Simulation summary

Calculations on adsorbed AlH₃I on the Al/Cu-terminated (001) facet of the η2 phase of CuAl (lattice parameters a > c > b) with rev-vdW-DF2 yield a closest Al(ads)–Cu(surf) contact of 2.61 Å, a nearest-neighbour distance from adsorbate Al to surface Al of 2.70 Å, a closest H(ads)–Al(surf) contact of 1.69 Å, a longest aluminum-hydrogen bond length in the adsorbate of 1.83 Å and an Al-I bond length of the adsorbed species of 2.53 Å.

Calculations on Ti₃SiC₂ (space group P6₃/mmc) with r²SCAN yield an average Bader charge of Ti of 1.59 e, an average Bader charge of Si of -1.03 e and an average Bader charge of C of -1.88 e.

With rev-vdW-DF2, we obtain for the band of the C-C stretch of CH bonded to two C and Ru (mixed with the bend of CH bonded to two C and Ru; the higher in wavenumber of 2 such; 2 modes per cell) at the reacting site after the step O-H* + RuCpEt(CO)2 → O-Ru(C5H5)(CO)2* + C2H6 on α-cristobalite SiO2(101) with 4.9 single silanols per nm² (1.6 nm² cell) (remark: the product may have lower forms) a ⟨d⟩ of the stretching bonds of 1.433 Å.

Calculations on C on In's site in zinc-blende InP (space group F-43m) (charge -1, C relaxed off the site, no free-carrier scattering, 1e20 defects/cm³) with r2SCAN + T-matrix and Boltzmann transport (remark: this method missed its lab check on dopants that give free carriers; the defect's scattering is probably a little low; rough, as its electronic state depends on the k-points) yield an average phonon-defect scattering rate at 0.5 THz of 0.12 ns⁻¹, an average phonon-defect scattering rate at 1 THz of 3.2 ns⁻¹, an average phonon-defect scattering rate at 1.5 THz of 47 ns⁻¹, an average phonon-defect scattering rate at 2 THz of 78 ns⁻¹ and an average phonon-defect scattering rate at 3 THz of 140 ns⁻¹.